Computed values

formula, system, theory, remark, result
V_O–N complex near the SiO2/GaN(1-100) interface, 0.7 Å into the amorphous SiO2 from interface 1, HSE06, one site in one model; includes a wider rearrangement of the stack; this method missed its lab check, "ε(0/-1) − E_VBM, GaN 1.64 eV"
(Si2Ga)≡N• dangling bond near the Si3N4/polar GaN interfaces, "1.3 Å into the amorphous Si3N4 from interface 1, the Ga face, (0001), of GaN against Si3N4", TASK, one site in one model; one charge is only metastable; the glass itself may hold the carrier; the carrier is trapped on other atoms nearby; involves a charge at which the stack's own anions bond to each other; the same calculation in HSE06 missed its lab check, "ε(+1/0) − E_VBM, GaN 0.34 eV"
V_O–H complex near the Al2SiO5/GaN(0001) interface, "0.8 Å into the amorphous Al2SiO5 from interface 1, the Ga face, (0001), of GaN against Al2SiO5", TASK, one site in one model; one charge is only metastable; the passivant doesn't stay bonded at the defect; the same calculation in HSE06 missed its lab check, "ε(+3/+2) − E_VBM, GaN 3.79 eV; ε(+2/+1) − E_VBM, GaN -1.25 eV"